First-principles data

Compound & Symmetry & Theory & Result \\
\hline
Mg₅O₁₂Te₃ & R3 & r2SCAN+rVV10 & atomic volume 13 Å3/atom \\
GaInMgO₄ & R3m & DFT (r2SCAN) & bulk modulus B 169 GPa \\
SrZn2Al2 & I4/mmm & DFT (r2SCAN) & atomic volume 20 Å3/atom \\
NbVCl6 & R-3 & r2SCAN+U & computed band-gap energy 0.5 eV \\
As₃KLa₂Pt₃ & P3m1 & DFT (r2SCAN) & density ρ 8.70 g/cm^3; E_coh per atom 4.98 eV/atom; density of states at the Fermi level 0.39 per eV per atom \\
GdHO & Pnma & DFT (PBE) & computed smallest valence-to-conduction band separation at the same k-point 2.68 eV \\
Cl₃RbTl & Fm-3m & r2SCAN+rVV10 & computed band-gap energy 1.0 eV \\
B₂MnTa₂ & P4/mbm & DFT (r2SCAN) & density ρ 13.01 g/cm^3; E_hull (compound itself excluded from the hull) 10 meV atom⁻¹; E_coh per atom 7.00 eV/atom; density of states at the Fermi level 0.41 per eV per atom \\